Simulation summary

crystal; space group; system; theory; remark; result
electron-induced heterolytic dissociation BH(NH3) → BH⁻ + NH3⁺ in the gas phase; -; -; PBE0-D3(BJ)//ωB97X-D3(BJ); "not checked against measurements; a ground state's spin is unsure"; thermochemical threshold E_th(0 K) 10.49 eV
product complex of the gas-phase reaction Al(CH3CH(CH3)O)(CH3)2 + Si(OH)(OSiH3)3 → Al(CH3)2(OH) + Si(OSiH3)3(OCH(CH3)2); -; "singlet; second reactant: a molecular model of a lone silanol; surface modeled: silica"; ωB97X-D3(BJ); -; "S_rel (298 K, 1 bar, separated reactants as zero) -254.4 J/(mol K); Hirshfeld charge of the first reactant fragment 0.10 e"
HfF4(100); -; reaction Hf(CF3COO)3* + F* → Hf vacancy + HfF(CF3COO)3(g) at a top Hf atom (originally bonded to 6 F), 1.52 nm^2 surface supercell; RPBE//r2SCAN+rVV10; not checked against measurements; etch product desorption energy 0.54 eV
InGaZnO4 (amorphous, low density, 5.24 g/cm³); -; "In atom (bonded to 4 O; 3.72 Å from the defect) at an O vacancy holding one H (charge +1; as H on metal; the missing O was bonded to 2 In, 1 Ga and 1 Zn; nearest metals Ga at 1.8 Å, Zn at 2.0 Å, In at 2.5 Å, In at 3.1 Å and In at 3.7 Å)"; DFT (r2SCAN); "such values missed their lab check, which had only other elements; a learned potential made the glass; the sign means little, as η is near 1"; "¹¹⁵In quadrupolar coupling constant C_Q -249 MHz; EFG tensor asymmetry 0.93"
non-crystalline SiO2 with 4.1 surface OH groups per square nanometer; -; "tricarbonyl(trimethylenemethane)ruthenium adsorbed on a full inhibitor layer of (3-aminopropyl)triethoxysilane (bound by APTES + H* → SiC7H18NO2* + C2H6O; 1.4 per nm²), 10 Pa gas pressure, 1.45 nm² cell"; transition-state theory on rev-vdW-DF2//r2SCAN+rVV10; "not checked against measurements; one patch of a glass that a learned potential made; the slab has a lower form; with estimated vibrations"; common logarithm of the fraction of sites occupied by the intact molecule at equilibrium at 250 °C, disregarding reactions -9.2
EtCp adsorbed on Rh(211); -; -; rev-vdW-DF2; this method missed its lab check; ΔE_f [CH4(g)/H2(g) reference] 4.40 eV
gaseous SiEt(OMe)3; -; name: ethyltrimethoxysilane; ωB97M-V//ωB97X-D3(BJ); -; "O 2p AO contribution to the ionized MO (vertical ionization) 44 %; C 2p AO contribution to the ionized MO (vertical ionization) 35 %; H 1s AO contribution to the ionized MO (vertical ionization) 14 %; RMS radius of the vertically ionized orbital 2.1 Å"
dangling bond on a germanium atom with two Ge and one O nearest neighbors, in the vicinity of the Al2O3/Ge(001) interface; -; 0.3 Å into the Ge from interface 2, the lower (001) face of Ge against Al2O3, total charge 0, reaction: Ge• + HF → Ge-F + H; LC-ωPBE; "one path at one site in one model; the released atom ends up bonded, not free; the start is hardly a minimum; not checked against measurements"; initial-state energy on the reaction path, measured from the bare neutral dangling bond and isolated HF 0.09 eV
Mo(CO)2* dissociation to Mo(CO)* + CO* on β-Mo2N(001) (Mo/N termination); -; -; harmonic transition-state theory on rev-vdW-DF2; "this method missed its lab check on barriers; the surface itself rearranges; the saddle has no imaginary mode on a rigid slab"; "log10(k_f/s⁻¹) at 200 °C 1.6; log10(k_f/s⁻¹) at 300 °C 3.6; log10(k_f/s⁻¹) at 400 °C 5.0"
gaseous MgCl(OSiMe3); -; name: chloro(trimethylsiloxo)magnesium; ωB97M-V without VV10//ωB97X-D3(BJ); not checked against measurements; mean electronic polarisability at zero frequency 14.8 Å^3
amorphous HfO2 with 6.7 OH per nm²; -; "reaction BuCCH → C6H9* + H* (by C-H scission; BuCCH = 1-hexyne), 1.19 nm² cell, gas at 10 Pa"; transition-state theory on rev-vdW-DF2//r2SCAN+rVV10; "this method missed its lab check on sticking probabilities; one patch of a glass that a learned potential made; with estimated vibrations"; log10(k/s⁻¹) from the adsorbed state at 250 °C 0.0
bare Ru(0001); -; "reaction [C6H17NSi2]H* + Ru(EtCp)2 → [C6H17NSi2]Ru(EtCp)* + EtCpH (Ru(EtCp)2 = bis(ethylcyclopentadienyl)ruthenium) at a full inhibitor layer of hexamethyldisilazane (bound by SiMe3(NHSiMe3) → Si2C6H18N* + ½ H2; 1.9 per nm²), 1.57 nm² cell, gas at 10 Pa"; transition-state theory on r2SCAN+rVV10; "not checked against measurements; with estimated vibrations"; "log10 of the net rate per site in s⁻¹ at 150 °C, ignoring competing reactions -29.4; log10 of the net rate per site in s⁻¹ at 250 °C, ignoring competing reactions -23.5; log10 of the net rate per site in s⁻¹ at 350 °C, ignoring competing reactions -19.6"
Mg1 O1; Fm-3m; substitutional Y impurity at the Mg site, charge state +1, free-carrier scattering neglected; r2SCAN + T-matrix and Boltzmann transport; "this method missed its lab check on dopants that give free carriers; the defect's scattering is probably a little low"; "critical defect concentration for a 10% drop in κ_L at room temperature 2.4e+19 cm⁻³; critical defect concentration for a 50% drop in κ_L at room temperature 4.2e+20 cm⁻³"
α-GaN; -; substitutional Nb impurity at the Ga site, atoms exchanged with reservoirs of the pure elements; rev-vdW-DF2 with HSE06 band edges; not checked against measurements; "ΔH_f (E_F = E_VBM + E_g/2) -0.18 eV; most stable charge state with the Fermi level at midgap 2 e"
RuCl2* → RuCl* + Cl* step on ruthenium/silicon-terminated CsCl-type RuSi(110); -; -; RPBE//rev-vdW-DF2; -; forward activation barrier from the adsorbed reactant 0.87 eV
Lu1 Zn2; Imma; crystal structure from r²SCAN, cell edges a, b, c in order of increasing length; r2SCAN + spin-orbit coupling + Boltzmann transport with a constant relaxation time; the same calculation in r2SCAN missed its lab check on Hall coefficients for a constant mean free path; "ordinary Hall coefficient R_0 at 295 K in a weak field parallel to a (negative for electron-like carriers) -1.04 ×10⁻¹⁰ m³/C; ordinary Hall coefficient for B ∥ b and ω_cτ ≪ 1 at 295 K (R_H < 0 for electrons) 6.13 ×10⁻¹⁰ m³/C; initial slope dρ_H/dB of the ordinary Hall resistivity at 295 K for B ∥ c (negative if electron-like) 1.20 ×10⁻¹⁰ m³/C; ordinary ⟨R_H⟩ (295 K, B → 0, orientation average) 2.10 ×10⁻¹⁰ m³/C"
bare Mo(110); -; ordered monolayer of the sulfonic acid C12H26O3S (R-SO3H → RSO3* + ½ H2, R = dodecyl), 4.77 molecules per nm², 1 per cell; rev-vdW-DF2; -; "no. of gauche bonds in tails 0 per cell; average number of molecule–surface bonds 3 per molecule; average O(molecule)–Mo(surface) bond distance 2.25 Å"
gas-phase ligand exchange MoO2(acac)2 + AlH3 → MoH(O)2(acac) + AlH2(acac); -; acac: acetylacetonate; ωB97M-V//ωB97X-D3(BJ); -; "κ_Eckart (highest TS, 100 °C) 1; κ_Eckart (highest TS, 200 °C) 1; κ_Eckart (highest TS, 300 °C) 1; κ_Eckart (highest TS, 400 °C) 1"
ordered InAs0.25P0.75; P-43m; interstitial H atom, ordered alloy, chemical potentials referenced to the elemental phases; rev-vdW-DF2 with HSE06 band edges; "a lower state may be missing; not checked against measurements"; "ΔH_f (E_F = E_VBM + E_g/2) 0.84 eV; most stable charge state with the Fermi level at midgap 1 e"
Si(100)-(2×1) surface with every surface dimer terminated by one H per atom; -; etch step (*Si)2(*SiH)SiF + HF(g) + NH3(g) → (*Si)2SiF2 + *SiH2 + NH3(g) (HF breaking the Si-Si dimer bond, with NH3 as the proton's relay), 1.18 nm^2 surface supercell; r2SCAN+rVV10; the saddle covers only a later part of the step; "ZPE correction to the activation energy from the adsorbed state 0.03 eV; ZPE correction to E_TS (referenced to separated reactants) 0.19 eV"
reaction iPr-dad* → 2 CH3CH(CH3)NCH* on Si-terminated CoSi2(111); -; iPr-dad: 1,4-diisopropyl-1,4-diazabutadiene; r2SCAN+rVV10//rev-vdW-DF2; the same calculation in rev-vdW-DF2 missed its lab check; "forward activation barrier from the adsorbed reactant 0.94 eV; E_a,app (from the gas-phase reactant) -2.12 eV"
diamond-cubic Ge; Fd-3m; interstitial Ta atom, under the most favourable growth conditions for the dopant, Δμ_Ta = -0.67 eV relative to the elemental phase; r2SCAN with HSE06 band edges; "an unsure finite-size correction; a lower state may be missing; not checked against measurements"; ΔH_f (E_F = E_VBM + E_g/2) 4.89 eV
As dangling-bond defect (two As–Ga back bonds, one As–In) after H addition, in the interfacial region of Al2O3 on In0.5Ga0.5As(110); -; interface 1 (upper (110) face of In0.5Ga0.5As under Al2O3), 0.6 Å into In0.5Ga0.5As; DFT (r2SCAN); "one site in one model; the defect moves or rebonds away from this site; a lower structure may be missing; not checked against measurements"; passivation reaction energy relative to H2 molecules, with the Fermi level at In0.5Ga0.5As midgap (negative if exothermic) 0.54 eV
amorphous 2:2:1 indium-gallium-zinc oxide; -; "In atom (bonded to 6 O; 2.45 Å from the defect) at interstitial H (charge -1; as a hydroxyl; nearest metals Ga at 2.4 Å, In at 2.4 Å, Zn at 2.5 Å, Zn at 2.7 Å and In at 3.1 Å)"; HSE06 on r2SCAN geometries; "such values missed their lab check, which had only other elements; a learned potential made the glass; metals trap two of the electrons, and in HSE06 such forms are almost never as stable as charge +1; includes a lasting rearrangement of the glass"; ¹¹⁵In quadrupolar coupling constant C_Q 209 MHz